Computed values

ZrLi₂P₂ [P3̄m1] was studied in DFT (PBEsol), where its softest optical mode frequency at q = 0 (negative if unstable) equals 181.6 1/cm.
Within GFN1-xTB (tight binding), CuPt-ordered In₀.₅Al₀.₅P ((0001) plane strained biaxially by -3%) is found to have a softest optical mode frequency at q = 0 (negative if unstable) of 45.89 1/cm.
Within HSEsol, CdPbSrO₂Br₂ [Cm] is found to have a softest optical mode frequency at q = 0 (negative if unstable) of 60.14 1/cm.
Within HSE06 hybrid DFT, Rh2PtAl [P4/mmm] is found to have a softest optical mode frequency at q = 0 (negative if unstable) of 129.0 1/cm.